Calculated properties

When tetragonal Ba4InMg3 in P4/mmm is calculated with DFT-r2SCAN, the ε2^inter(0.5 eV) is 57, the ε2^inter(0.75 eV) is 42, the ε2^inter(1 eV) is 18, the ε2^inter(1.25 eV) is 14, the ε2^inter(1.5 eV) is 12 and the ε2^inter(2 eV) is 14.
When YHf2P3 in P-3m1 is calculated with DFT-r2SCAN, the calculated band gap with SOC is 0.00 eV.